Calculations on Sr3Au2Zn2Sb4 in #164 with r²SCAN+rVV10 yield a volume-specific absorption cross-section σ_abs/V of a small sphere in H₂O (400–700 nm) of 9.7 μm²/μm³ and a volume-specific absorption cross-section σ_abs/V of a small sphere in H₂O (700–1350 nm) of 1.5 μm²/μm³. With r2SCAN, we obtain for Sc2(TeO3)3 in #62 a first-neighbor distance r(Te–O) of 1.90 angstrom and a first-neighbor distance r(Sc–O) of 2.09 angstrom. Calculations on YScCu2Si2 in #164 with r2SCAN yield a formation energy of -0.70 eV atom⁻¹. With r2SCAN, we obtain for SrCu9Ge4 in #140 a width of the energy range where the principal components of Re ε differ in sign of 0.00 eV and a mean imaginary part of the interband dielectric function from 800 to 2500 nm of 44. With r²SCAN+rVV10, we obtain for C5H7N3O3 in P21/c an E_hull of 359 meV/atom, an energy of cohesion of 4.57 eV atom⁻¹ and a ρ_calc of 1.61 g/cc. With r²SCAN+U, we obtain for TlCu5V3O13 in #2 an average net Bader charge per Tl atom of 0.84 e, an average net Bader charge per Cu atom of 1.28 e, an average net Bader charge per V atom of 2.27 e and an average net Bader charge per O atom of -1.08 e. Calculations on Ca2Zn12Al5 in R-3m with r2SCAN yield a Ca-3d N(EF) per eV per Ca atom of 0.27, a Zn-3d N(EF) per eV per Zn atom of 0.008 and an Al-3p N(EF) per eV per Al atom of 0.19. With r²SCAN+rVV10, we obtain for Rb3MgHg2Cl9 in P-3m1 a first-neighbor distance r(Mg–Cl) of 2.48 angstrom, a first-neighbor distance r(Hg–Cl) of 2.62 angstrom and a first-neighbor distance r(Rb–Cl) of 3.64 angstrom. Calculations on Y4Te7 in #111 with r²SCAN+rVV10 yield an average net Bader charge per Y atom of 1.81 e and an average net Bader charge per Te atom of -1.04 e. With r2SCAN, we obtain for CaMg5In2 in Immm (remark: metallic, and in good metals electrons carry most of the heat) a ratio of bulk modulus to shear modulus of 1.81, a longitudinal wave velocity of 4.51 km/s, a shear wave velocity of 2.55 km/s, a mean sound velocity vm of 2.83 km/s, a Debye temperature θD of 290 K and a κph,min of 0.63 W/m·K. With r2SCAN, we obtain for Ba3Rh3Sn in #63 a reflectivity at 450 nm of 48 %, a reflectivity at 550 nm of 50 %, a reflectivity at 633 nm of 49 % and a reflectivity at 650 nm of 50 %. Calculations on RbScSnBr6 in #149 with r²SCAN+rVV10 shifted to the HSE06 gap yield a refractive index at 589 nm (E ⊥ c) of 2.07 and a refractive index for 589 nm light polarised parallel to the c-axis of 1.93. Calculations on OsAl2 in #139 with r2SCAN yield an Al-site Vzz of -1.42 ×10²¹ V/m², an aluminum electric field gradient (EFG) asymmetry parameter of 0.00, an Al quadrupolar coupling constant CQ (absolute value) of 5.04 MHz and a highest Al NQR frequency of 1.51 MHz. Calculations on Sc3RuGa3 in #12 with r2SCAN yield a scandium 3d occupation number per atom of 1.7, a barycentre of the filled part of the Sc 3d band referenced to the Fermi energy of -1.68 eV, a ruthenium 4d occupation number per atom of 7.5, a barycentre of the filled part of the Ru 4d band referenced to the Fermi energy of -2.16 eV, a gallium 4s occupation number per atom of 1.2 and a barycentre of the filled part of the Ga 4s band referenced to the Fermi energy of -6.60 eV. With r2SCAN, we obtain for TaPd2Cu in I4/mmm a volume-specific absorption cross-section σ_abs/V of a small sphere in H₂O (400–700 nm) of 9.0 μm²/μm³ and a volume-specific absorption cross-section σ_abs/V of a small sphere in H₂O (700–1350 nm) of 4.4 μm²/μm³. Calculations on CoIr5Al6 in #65 with r2SCAN yield a computed SOC-corrected band gap of 0.00 eV.